1. monoclinic intermetallic Ru2Pt5AgAl7 (Cm, monoclinic): r2SCAN meta-GGA lattice constant a 6.935 Å, lattice constant b 4.016 Å, lattice constant c 18.74 Å
2. M-type GdTaO4 (C2/c, monoclinic), gold-on-tantalum substitution (Au_Ta), 1 in every 4 substituted: DFT (PBEsol) lattice constant a 6.932 Å, lattice constant b 10.93 Å, lattice constant c 5.070 Å, mean distance from the doped site to its 4 nearest neighbours 1.995 Å, change in volume per atom 0.396 %
3. tetragonal Ni6SiS2 (I4mm, tetragonal), gallium-on-silicon substitution (Ga_Si), 1 in every 4 substituted: r2SCAN meta-GGA lattice constant a 3.488 Å, lattice constant c 17.76 Å, mean distance from the doped site to its 12 nearest neighbours 2.498 Å, change in volume per atom 0.618 %
4. monoclinic Y8C4Bi (C2/m, monoclinic): r2SCAN meta-GGA lattice constant a 17.54 Å, lattice constant b 3.644 Å, lattice constant c 11.95 Å
5. cubic intermetallic Ta3Cu (Pm-3n, cubic): r2SCAN meta-GGA lattice constant a 5.098 Å
6. 3C-SiC (F-43m, cubic), sulfur-on-carbon substitution (S_C), 1 in every 27 substituted: r2SCAN meta-GGA lattice constant a 4.381 Å, mean distance from the doped site to its 4 nearest neighbours 2.199 Å, change in volume per atom 1.720 %
7. tetragonal intermetallic Pt8Au (I4/mmm, tetragonal), palladium-on-platinum substitution (Pd_Pt) (next to 1 Au and 11 Pt), 1 in every 24 substituted: r2SCAN meta-GGA lattice constant a 8.384 Å, lattice constant c 3.970 Å, mean distance from the doped site to its 12 nearest neighbours 2.790 Å, change in volume per atom -0.117 %
8. rhombohedral zirconium niobium nitride (Zr3NbN4) (R-3m, rhombohedral): r2SCAN meta-GGA lattice constant a 3.212 Å, lattice constant c 31.43 Å, density 7.497 g/cm³, mean distance to the nearest neighbour 2.264 Å, shortest distance between two atoms 2.242 Å
9. monoclinic K2H2VOF5 (C2/c, monoclinic), titanium-on-vanadium substitution (Ti_V), 1 in every 4 substituted: DFT (PBEsol) lattice constant a 9.696 Å, lattice constant b 8.006 Å, lattice constant c 7.763 Å, mean distance from the doped site to its 6 nearest neighbours 1.938 Å, change in volume per atom 0.509 %
10. monoclinic GaAl3N3P (Cm, monoclinic), silicon-on-aluminum substitution (Si_Al) (site 3 of 6), 1 in every 12 substituted: r2SCAN meta-GGA lattice constant a 22.02 Å, lattice constant b 3.317 Å, lattice constant c 5.709 Å, mean distance from the doped site to its 3 nearest neighbours 1.805 Å, change in volume per atom -0.252 %
11. trigonal ordered Ta0.5Nb0.5C (P31m, trigonal): r2SCAN meta-GGA lattice constant a 5.306 Å, lattice constant c 6.000 Å
12. trigonal intermetallic NbWCo4 (P-3m1, trigonal), zirconium-on-niobium substitution (Zr_Nb), 1 in every 6 substituted: r2SCAN meta-GGA lattice constant a 4.678 Å, lattice constant c 7.689 Å, mean distance from the doped site to its 16 nearest neighbours 2.825 Å, change in volume per atom 0.711 %
13. SrH2O2 (Pnma), K substituting for Sr, 1 in 8: r2SCAN meta-GGA lattice constant a 9.915 Å, lattice constant b 3.919 Å, lattice constant c 6.053 Å, mean distance from the doped site to its 11 nearest neighbours 2.747 Å, change in volume per atom 1.125 %
14. tetragonal yttrium tungsten oxide (Y2WO6) (P42/mnm, tetragonal), niobium-on-tungsten substitution (Nb_W), 1 in every 4 substituted: r2SCAN meta-GGA lattice constant a 4.975 Å, lattice constant c 9.957 Å, mean distance from the doped site to its 6 nearest neighbours 1.992 Å, change in volume per atom 0.871 %
15. HfSiO4 (I41/amd), V substituting for Hf, 25% V: HSE06 hybrid DFT lattice constant a 6.532 Å, lattice constant c 5.897 Å, mean distance from the doped site to its 8 nearest neighbours 2.115 Å, change in volume per atom -2.811 %
16. SnSe (I4/mmm), S substituting for Se, 1 in 18: r2SCAN meta-GGA lattice constant a 4.260 Å, lattice constant c 13.04 Å, mean distance from the doped site to its 5 nearest neighbours 2.877 Å, change in volume per atom -0.453 %